{"formula": "Ag₃Ga₂₀LiS₃₂", "sg": "I4̄2m", "xc": "DFT-HSE06", "volume [Å³/atom]": 22.0}
{"formula": "cubic perovskite lead hafnate", "xc": "a fit to the RPA's screening (on r2SCAN's bands)", "inverse range of the screening [Å⁻¹]": 1.38}
{"formula": "InCr(BO3)2", "sg": "R-3", "case": "(10-14) surface", "xc": "HSE06, as a correction to r2SCAN+U+rVV10", "ionisation energy by HSE06 [eV]": 8.01, "electron affinity by HSE06 at the most stable face [eV]": 2.96}
{"formula": "Cu₂Ta", "sg": "P6/mmm", "xc": "DFT-r2SCAN", "shear modulus [GPa]": 88, "Young's modulus [GPa]": 229}